DFT results

* fluorine incorporated in place of oxygen in a low-density amorphous InGaZnO4 network (mass density 4.75 g/cm³), n-type limit (EF at the CBM), ½F2 and ½O2 reservoirs, O site with pre-defect bonds Zn–O 1.95, 2.00, 2.05 Å and In–O 2.06 Å: DD-PBE0 (remark: a learned potential made the glass; not checked against measurements; one site in one model) formation energy in charge state +1 -0.48 eV, formation energy in charge state -1 0.20 eV